Simulation summary

Q: What does PBEsol+SOC give for InTa₂Ti₂ (space group I4/mmm)?
A: The resistivity rise at 300 K is 0.36 % per K, the resistivity at 77 K is 4.9 μΩ cm, the resistivity of 8nm wire along best of three axes at 300 K is 27 μΩ cm, the current weighted mean free path at 300 K is 3.4 nm, the Drude lifetime at 300 K is 8.3 fs and the electronic thermal conductivity by Wiedemann Franz at 300 K is 24 W/(m K).